Cu<sub>3</sub>Cd<sub>3</sub>S<sub>5</sub>Se (Cm)
functional: PBEsol
formation energy: -0.32 eV atom⁻¹

CuSrPbO<sub>3</sub> (Imm2)
functional: SevenNet-l3i5 (machine-learned potential)
formation energy: -1.46 eV atom⁻¹

HfSc<sub>2</sub>BaO<sub>6</sub> (R32)
functional: MACE-MPA-0+D3(BJ) (machine-learned potential)
formation energy: -3.40 eV atom⁻¹

CaSeO4 (F-43m)
functional: PBE
formation energy: -1.20 eV atom⁻¹
measured: CaSeO4 (phase not stated): formation enthalpy -265.25 kcal/mol (298 K)